First-principles data

r²SCAN gives the (112) surface of SrCe2Se4 (I-42d) (remark: may be polar) a surface energy of 0.65 J/m2.
r2SCAN+rVV10 predicts that trigonal TiSnAs$_{2}$ (P$\bar{3}$m1, No. 164) (without spin polarization) has an energy of formation of -0.47 eV/atom.
r2SCAN+rVV10 predicts that Zn2Al2PN5 (Pmmn) has an energy of formation of -0.77 eV/atom.
r²SCAN gives hexagonal Y$_{2}$Mn$_{3}$Ni (P6$_{3}$/mmc, No. 194) an energy of formation of -0.13 eV/atom.
r²SCAN gives KClO3 (P-4m2) a net moment of 0.00 μB/atom.
r²SCAN predicts that triclinic Ba$_{2}$Fe$_{2}$O$_{5}$ (P1, No. 1) (remark: not an altermagnet) has a spin polarisation of a current along its best direction of 0.00 %, a largest altermagnetic splitting of 0.00 eV and a mean altermagnetic splitting of 0.000 eV.
HSE06 predicts that monoclinic MnV$_{4}$O$_{5}$ (C2/m, No. 12) has a volume of 10.1 Å³/atom.
r2SCAN+rVV10 predicts that GeSb2Se6 (P21/m) has a density of 5.42 g/cm³, an energy above competing phases of 52 meV/atom and a cohesive energy of 3.08 eV/atom.
r²SCAN predicts that C15 AmFe$_{2}$ has a density of 11.91 g/cm³, an energy above competing phases of 128 meV/atom, a cohesive energy of 3.75 eV/atom and a states at Fermi level of 1.59 per eV per atom.
r2SCAN+rVV10 gives monoclinic AgHf$_{2}$Se$_{4}$ (C2/c, No. 15) a net moment of 0.00 μB/atom.
r2SCAN+U predicts that triclinic Cr$_{2}$Si$_{5}$O$_{12}$ (P$\bar{1}$, No. 2) has a calculated least direct gap of 2.93 eV.
r2SCAN+D4 gives Sb2Po2Se (P-3m1) a volume of 32.7 Å³/atom.